amorphous SiO2 surface with 4.1 OH groups per nm², band of the C-H stretch of CH3 bonded to N (one mode per cell) at the reacting site after the step O-H* + SiMe3(NMe2) → O-SiMe2(NMe2)* + CH4, lateral cell size 1.5 nm²; r²SCAN+rVV10 (remark: one small patch, and a learned potential made the glass; the product may have lower forms); bond length averaged over the stretching bonds 1.095 Å
clean Si(001)-2×1, band of the Si-H stretch of SiH bonded to three Si (one mode per cell) at the reacting site after the step SbH3(g) → SbH2* + H* (at the two atoms of one dimer (bare Si and bare Si)), 2.4 nm² cell; r²SCAN+rVV10 (remark: the product may have lower forms); bond length averaged over the stretching bonds 1.491 Å; Cartesian harmonic force constant k coupling the two atoms along their bond 16.2 eV/Å²